1. SrMg5P4 (space group P-3m1): PBEsol electron band mass 0.47 m_0
2. trigonal ordered WSe₁.₂₅Te₀.₇₅ (space group P3m1), +3% uniaxial deformation along [1-100]: HSE06 calculated lowest direct bandgap 0.663 eV
3. LuPd4In (space group F-43m): r2SCAN near-Fermi-level density of states (DOS, window half-width ≈ 0.2 eV) 0.509 states/eV per atom
4. rhombohedral CS₁₄ (space group R-3m): RS-DDH calculated lowest direct bandgap 4.621 eV
5. rhombohedral CuGeAsTe (space group R3m): r2SCAN+D3(BJ)-ATM formation energy from the elements -0.04 eV/atom
6. Ti5VNiPd (space group Pmm2), +4.5% biaxial strain in the (100) plane, other dimensions held: rVV10 near-Fermi-level density of states (DOS, window half-width ≈ 0.2 eV) 1.326 states/eV per atom
7. monoclinic PbZn₃S₂Se₂ (space group Pm): PET-MAD-S 1.6 (machine-learned potential) (remark: without LO-TO splitting) highest phonon wavenumber at q = 0 (without LO–TO splitting) 320 1/cm
8. tetragonal Ti₃Mo (space group P4/nmm): HSE12+SOC calculated band gap 0.00 eV
9. tetragonal K₂CaGeO₄ (space group I-4): r2SCAN+D3(BJ) (remark: without LO-TO splitting) highest phonon wavenumber at q = 0 (without LO–TO splitting) 754 1/cm
10. Pd2Fe7 (space group P-31m): LDA near-Fermi-level density of states (DOS, window half-width ≈ 0.2 eV) 1.162 states/eV per atom, DOS spin polarization near E_F -70.75 %, maximum spin magnetic moment on a single atom 2.649 Bohr magnetons
11. tetragonal Hf₄Co (space group I4/m), at a pressure of 6 GPa: SevenNet-0 (machine-learned potential) cell volume per atom 18.8 Å³ per atom
12. trigonal Mg₄CdZnO₆ (space group P-3m1): PET-OMat-S (machine-learned potential) cell volume per atom 10.4 Å³ per atom